Computed values

cubic ordered Sn0.125Ge0.875 (110) [P-43m], 4 Ge termination above SnGe3 | r2SCAN meta-GGA | vacuum work function 4.74 eV